Computed values

PBEsol run on TaW2, (001) film, about 14 Å thick ({110} on the underlying cubic axes), with Nb for the outermost W finished: density of states within about 0.2 eV of the Fermi level = 0.753 states/eV per atom
r2SCAN+rVV10 run on VW2CN2 [Amm2] finished: density of states within about 0.2 eV of the Fermi level = 0.330 states/eV per atom
LDA run on monoclinic TaMoSe₂S₂ [#8], isolated sheet, number of layers: 1 finished: density of states within about 0.2 eV of the Fermi level = 0.537 states/eV per atom
PBEsol run on tetragonal vanadium titanium tantalum carbide VTiTaC₃ (110) surface [#107], d_slab = 8.6 Å finished: density of states within about 0.2 eV of the Fermi level = 0.352 states/eV per atom
PBEsol run on monoclinic cobalt platinum silicide CoPtSi₂ [#4] finished: density of states within about 0.2 eV of the Fermi level = 0.403 states/eV per atom
LDA run on orthorhombic Ru-Cu-Al compound RuCuAl₂ [#67] finished: density of states within about 0.2 eV of the Fermi level = 0.491 states/eV per atom
LDA run on hexagonal Co-Ni compound CoNi₃ (0001) surface [#194], d_slab = 4.0 Å finished: density of states within about 0.2 eV of the Fermi level = 1.584 states/eV per atom, spin polarisation near the Fermi level = -77.07 %, largest spin moment on one atom = 1.716 μB
r2SCAN run on orthorhombic Ti₂SiGe (100) surface [#31], d_slab = 7.3 Å finished: density of states within about 0.2 eV of the Fermi level = 0.602 states/eV per atom